Computed values

DFT (r2SCAN) run on CaPtZn (Pnma) finished: average net Bader charge per Ca atom = 1.39 e, average net Bader charge per Pt atom = -1.54 e, average net Bader charge per Zn atom = 0.15 e
DFT (r2SCAN) run on HfNiPdZn (No. 119) finished: average net Bader charge per Hf atom = 1.63 e, average net Bader charge per Ni atom = -0.57 e, average net Bader charge per Pd atom = -1.01 e, average net Bader charge per Zn atom = -0.04 e
DFT (r2SCAN) run on CuSbV (No. 129) finished: average net Bader charge per V atom = 0.79 e, average net Bader charge per Cu atom = -0.29 e, average net Bader charge per Sb atom = -0.51 e
DFT (r2SCAN) run on CuS (P63mc) finished: average net Bader charge per Cu atom = 0.66 e, average net Bader charge per S atom = -0.66 e
DFT (r2SCAN) run on Fe4Rh3Pt2 (C2/m) finished: average net Bader charge per Fe atom = 0.74 e, average net Bader charge per Rh atom = -0.39 e, average net Bader charge per Pt atom = -0.89 e
DFT (r2SCAN) run on UMoB4 (Pbam) finished: average net Bader charge per U atom = 1.63 e, average net Bader charge per Mo atom = 0.72 e, average net Bader charge per B atom = -0.59 e
DFT (r2SCAN) run on Cu2HfSn (No. 194) finished: average net Bader charge per Cu atom = -0.64 e, average net Bader charge per Hf atom = 1.60 e, average net Bader charge per Sn atom = -0.32 e
DFT (r2SCAN) run on CaGa4Pd (No. 51) finished: average net Bader charge per Ca atom = 1.36 e, average net Bader charge per Pd atom = -1.02 e, average net Bader charge per Ga atom = -0.08 e
r2SCAN+U run on Ba2O8Ti3Y (No. 123) finished: average net Bader charge per Ba atom = 1.55 e, average net Bader charge per Y atom = 2.10 e, average net Bader charge per Ti atom = 1.97 e, average net Bader charge per O atom = -1.39 e
DFT (r2SCAN) run on Ca2HfPt4Si3 (P-4m2) finished: average net Bader charge per Ca atom = 1.43 e, average net Bader charge per Hf atom = 1.67 e, average net Bader charge per Pt atom = -1.57 e, average net Bader charge per Si atom = 0.57 e
DFT (r2SCAN) run on AgNi2Te3 (P-3m1) finished: average net Bader charge per Ag atom = 0.18 e, average net Bader charge per Ni atom = 0.05 e, average net Bader charge per Te atom = -0.09 e
r2SCAN+rVV10 run on Sc2S2IBr (Pmm2) finished: average net Bader charge per Sc atom = 1.87 e, average net Bader charge per S atom = -1.26 e, average net Bader charge per I atom = -0.57 e, average net Bader charge per Br atom = -0.66 e
DFT (r2SCAN) run on Ba6F26Zn7 (No. 12) finished: average net Bader charge per Ba atom = 1.74 e, average net Bader charge per Zn atom = 1.50 e, average net Bader charge per F atom = -0.81 e
r2SCAN+rVV10 run on As2AuCuRb4 (No. 12) finished: average net Bader charge per Rb atom = 0.73 e, average net Bader charge per Cu atom = -0.08 e, average net Bader charge per Au atom = -0.61 e, average net Bader charge per As atom = -1.11 e
DFT (r2SCAN) run on Sr2Zn7 (R-3m) finished: average net Bader charge per Sr atom = 1.28 e, average net Bader charge per Zn atom = -0.37 e
DFT (r2SCAN) run on Cr4Ir3Ru (No. 139) finished: average net Bader charge per Cr atom = 0.89 e, average net Bader charge per Ru atom = -0.51 e, average net Bader charge per Ir atom = -1.02 e
r2SCAN+rVV10 run on Ba6BiI3Se2 (No. 12) finished: average net Bader charge per Ba atom = 1.29 e, average net Bader charge per Bi atom = -1.86 e, average net Bader charge per Se atom = -1.54 e, average net Bader charge per I atom = -0.93 e
DFT (r2SCAN) run on orthorhombic AsH2O4Rb finished: average net Bader charge per Rb atom = 0.90 e, average net Bader charge per H atom = 0.66 e, average net Bader charge per As atom = 2.80 e, average net Bader charge per O atom = -1.25 e
r2SCAN+rVV10 run on Hg3Rb2Se4 (No. 72) finished: average net Bader charge per Rb atom = 0.82 e, average net Bader charge per Hg atom = 0.37 e, average net Bader charge per Se atom = -0.68 e
r2SCAN+rVV10 run on BaSr2Al2As4 (C2/m) finished: average net Bader charge per Ba atom = 1.33 e, average net Bader charge per Sr atom = 1.44 e, average net Bader charge per Al atom = 1.95 e, average net Bader charge per As atom = -2.03 e
DFT (r2SCAN) run on Al8Ir2Mo (No. 71) finished: average net Bader charge per Mo atom = -2.32 e, average net Bader charge per Ir atom = -5.10 e, average net Bader charge per Al atom = 1.57 e
DFT (r2SCAN) run on CrGeTi (No. 62) finished: average net Bader charge per Ti atom = 1.27 e, average net Bader charge per Cr atom = 0.31 e, average net Bader charge per Ge atom = -1.59 e
DFT (r2SCAN) run on MgPd4Ti2Zn (No. 166) finished: average net Bader charge per Mg atom = 1.58 e, average net Bader charge per Ti atom = 1.52 e, average net Bader charge per Pd atom = -1.22 e, average net Bader charge per Zn atom = 0.26 e
DFT (r2SCAN) run on CrPdS2 (No. 194) finished: average net Bader charge per Pd atom = 0.16 e, average net Bader charge per Cr atom = 1.28 e, average net Bader charge per S atom = -0.72 e